{"formula": "an extra Ru atom in amorphous HfO2", "case": "charge +3, mean over cells' lowest sites", "xc": "r2SCAN meta-GGA", "remark": "this method missed its lab check; a learned potential made the glass", "nearest-neighbor distance of Ru [Å]": 1.98}
{"formula": "an extra Ru atom in amorphous Zr2Al2O7", "case": "charge 0, mean over cells' lowest sites", "xc": "r2SCAN meta-GGA", "remark": "this method missed its lab check; a learned potential made the glass", "nearest-neighbor distance of Ru [Å]": 2.05}